{"compound": "anti-ThCr2Si2-type Gd2BiO2", "system": "Ta atom occupying a Gd lattice site, dopant: Ta, 25%", "method": "DFT (r2SCAN)", "density of states within about 0.4 eV of the Fermi energy [states/eV per atom]": 0.285, "spin polarisation near the Fermi level [%]": 25.98, "total magnetization of the cell [μ_B]": 21.37, "largest on-site spin moment [μ_B]": 6.765}
{"compound": "ScTa3Nb5", "space_group": "Imm2", "method": "hybrid DFT (HSE06)", "density of states within about 0.4 eV of the Fermi energy [states/eV per atom]": 1.069, "mixing energy relative to ScNb8 and ScTa8 in the I4/mmm structure [meV/atom]": 1.826}
{"compound": "ditungsten trinitride", "space_group": "#194", "system": "Cr atom occupying a W lattice site, sublattice concentration 1/16", "method": "hybrid DFT (HSE06)", "density of states within about 0.4 eV of the Fermi energy [states/eV per atom]": 0.274}
{"compound": "Ba3Mg2Zn", "space_group": "#123", "method": "DFT (PBEsol)", "density of states within about 0.4 eV of the Fermi energy [states/eV per atom]": 0.915}
{"compound": "Pt6CuAgZn", "space_group": "#42", "method": "DFT (r2SCAN)", "density of states within about 0.4 eV of the Fermi energy [states/eV per atom]": 0.823, "mixing energy relative to Pt6Cu2Zn and Pt6Ag2Zn in the Fmmm structure [meV/atom]": 16.36}
{"compound": "B2 TiCo", "space_group": "#221", "system": "Pd atom occupying a Ti lattice site, sublattice concentration 1/16", "method": "MS-PBEl", "density of states within about 0.4 eV of the Fermi energy [states/eV per atom]": 0.571, "spin polarisation near the Fermi level [%]": 47.53, "total magnetization of the cell [μ_B]": 11.87, "largest on-site spin moment [μ_B]": 1.284}
{"compound": "tungsten hemiboride", "space_group": "#140", "system": "Fe atom occupying a W lattice site, dopant: Fe, 25%", "method": "hybrid DFT (HSE06)", "density of states within about 0.4 eV of the Fermi energy [states/eV per atom]": 0.366, "spin polarisation near the Fermi level [%]": -6.54, "total magnetization of the cell [μ_B]": 2.655, "largest on-site spin moment [μ_B]": 3.070}
{"compound": "Ga4NP2As", "space_group": "#156", "method": "hybrid DFT (HSE06)", "density of states within about 0.4 eV of the Fermi energy [states/eV per atom]": 0.037}
{"compound": "Ba2IrO4", "space_group": "#139", "system": "C atom occupying an O lattice site (next to 1 Ir), sublattice concentration 1/20", "method": "HISS", "density of states within about 0.4 eV of the Fermi energy [states/eV per atom]": 0.149}
{"compound": "IrSn", "space_group": "P-3m1", "system": "Lu substituting for Sn, 1 in 18", "method": "OFR2", "density of states within about 0.4 eV of the Fermi energy [states/eV per atom]": 0.429}
{"compound": "A15 Ti3Ir", "system": "Zn atom occupying a Ti lattice site, dopant: Zn, 8.33%", "method": "hybrid DFT (HSE06)", "density of states within about 0.4 eV of the Fermi energy [states/eV per atom]": 0.774}
{"compound": "TaW3S7Te", "space_group": "#1", "system": "neutral vacancy on the S sublattice (site 4 of 7), simulation box of 24 atoms", "method": "DFT (r2SCAN)", "density of states within about 0.4 eV of the Fermi energy [states/eV per atom]": 0.164}